* a Si dangling bond (backed by three C) near the interface of SiO2 on the polar faces of 4H-SiC, 0.8 Å into the 4H-SiC from interface 1, the Si face, (0001), of 4H-SiC against SiO2, total charge 0, reaction: Si• + NH3 → Si-NH2 + H: r²SCAN (remark: one path at one site in one model; an end point may not be fully relaxed; the path dips below its start; not checked against measurements) initial-state energy relative to the isolated neutral dangling bond and gas-phase NH3 0.12 eV
* threefold-coordinated Si atom bonded to two Ge and one Si close to the interface between a HfO2/SiO2 bilayer and Si0.75Ge0.25(001) epitaxially strained to Si, 0.6 Å into the Si0.75Ge0.25 from interface 4, the lower (001) face of Si0.75Ge0.25 against SiO2, total charge 0, reaction: Si• + NH3 → Si-NH2 + H: RPBE (remark: one path at one site in one model; the bonds that change differ from those named; the released atom ends up bonded, not free; not checked against measurements) initial-state energy relative to the isolated neutral dangling bond and gas-phase NH3 0.69 eV, energy at the top of the minimum-energy path relative to the unreacted neutral dangling bond and isolated NH3 1.92 eV, energy of the reaction-path end point relative to the neutral dangling bond and NH3 at infinite separation 1.51 eV
* trivalent Si center back-bonded to two Si atoms and one O atom near the Si(001)/SiO2 interface, 1.2 Å into the Si from interface 1, total charge 0, reaction: Si• + NH3 → Si-NH2 + H: RPBE (remark: one path at one site in one model; the released atom ends up bonded, not free; an end point may not be fully relaxed; not checked against measurements) initial-state energy relative to the isolated neutral dangling bond and gas-phase NH3 0.63 eV
* dangling bond on an As atom back-bonded to one As, one Ga and one In, near the interface between Al2O3 and In0.5Ga0.5As(001) terminated by As, 1.4 Å into the In0.5Ga0.5As from interface 2, the lower As-terminated (001) face of In0.5Ga0.5As against Al2O3, total charge 0, reaction: As• + NH3 → As-NH2 + H: HSE06 (remark: one path at one site in one model; the bonds that change differ from those named; the released atom ends up bonded, not free; not checked against measurements) initial-state energy relative to the isolated neutral dangling bond and gas-phase NH3 -0.76 eV, energy at the top of the minimum-energy path relative to the unreacted neutral dangling bond and isolated NH3 0.20 eV